formula; symmetry; case; experiment; functional; result
ordered NbAs0.5P0.5; Pc; -; -; PET-MAD-S 1.6 (machine-learned potential); average volume per atom 16.8 Å^3/atom
intermetallic CoNi2Cu; R3m; -; -; PET-OMat-S (machine-learned potential); ΔHf 0.04 eV/atom
ordered Cd0.5Zn0.5S; R3m; -; -; DFT (PBE); average volume per atom 22.9 Å^3/atom
PtPbCSn; P3m1; -; -; DFT (r2SCAN); average volume per atom 21.3 Å^3/atom
Zn2InN; Cmcm; -; -; DFT (PBE); ΔHf 0.21 eV/atom
cubic lead titanate; Pm-3m; 2.5 GPa; -; AM05; computed minimum direct band gap 1.656 eV
γ-GaSe; R3m; +1% biaxial strain in the (0001) plane; "unstrained GaSe (hexagonal, c = 23.86 polytype, R3m): a = 3.74, c = 23.86 Å; unstrained GaSe (hexagonal, layered): density = 5.03 g/cm³"; PBE+D3(BJ); "lattice parameter along the a axis 3.817 Å; unit cell dimension c 23.64 Å; crystal density 4.966 g/cm3; average nearest-neighbor distance 2.473 Å; shortest bond length from Ga to its first coordination sphere 2.452 Å; longest center-to-vertex distance in the Ga coordination polyhedron 2.494 Å"
3R-MoSSe; R3m; -1% uniaxial strain along [11-20]; -; PBE+D3(BJ); static k value 14.4
TaPtS2Se2; C2/m; -; -; PBE+D3(BJ); ΔHf -0.57 eV/atom
Tl2SbCl; P-6m2; -; -; DFT (LDA); average volume per atom 27.5 Å^3/atom
LuVO3 (lutetium vanadium oxide); Pm-3m; -; -; DFT (PBEsol); "crystal density 8.575 g/cm3; average nearest-neighbor distance 2.034 Å; lattice parameter along the a axis 3.757 Å; average of the 12 shortest interatomic distances from the Lu site 2.657 Å"
Cs2InBiF6; Fm-3m; -; -; PET-OMAD-S (machine-learned potential); lowest optical phonon frequency at Γ (imaginary shown as negative) -69.38 cm-1